amorphous ternary oxide containing indium and gallium in a mole ratio of 2 to 1, O atom (bonded to 4 In at 2.08 to 2.33 Å), sample 8, generated by quenching, no defect introduced; LAK on r2SCAN geometries (remark: such values missed their lab check; a learned potential made the glass); quadrupole coupling C_Q of ¹⁷O 2.82 MHz